Simulation summary

Task: estimate the derived from DFT (r²SCAN) result for monoclinic K₂Mo₂O₇ (C2/c, #15) (start: r²SCAN).
Answer: band gap of the r2SCAN starting point for G0W0 4.53 eV

Q: What does DFT (r²SCAN) give for Ni2MoO4 (Fd-3m) (start: r²SCAN)?
A: The band gap of the r2SCAN starting point for G0W0 is 0.84 eV.